DFT results

crystal; system; functional; remark; oxygen-17 quadrupolar coupling C_Q [MHz]; η (EFG)
amorphous InGaZnO4 of low density (5.53 g/cm³); "O atom (bonded to 4 In; 3.03 Å from the defect) at an O vacancy (charge 0; the missing O was bonded to 2 In and 1 Ga; nearest metals Ga at 1.8 Å, In at 1.8 Å, In at 2.7 Å, Ga at 2.9 Å and Zn at 3.3 Å)"; DFT (r2SCAN); "such values missed their lab check; a learned potential made the glass"; -2.10; 0.53